First-principles data

melt-quenched amorphous InGaZnO4 (quench rate 270 K/ps), Zn atom (bonded to 5 O; 2.40 Å from the defect) at interstitial H (charge -1; as a hydroxyl; nearest metals Zn at 2.4 Å, Ga at 2.4 Å, Ga at 2.8 Å, Ga at 3.4 Å and Ga at 3.6 Å) by DFT (r2SCAN) (remark: such values missed their lab check; a learned potential made the glass; metals trap two of the electrons, and in HSE06 such forms are almost never as stable as charge +1; includes a lasting rearrangement of the glass) → ⁶⁷Zn C_Q 8.0 MHz, quadrupolar asymmetry parameter ηQ 0.37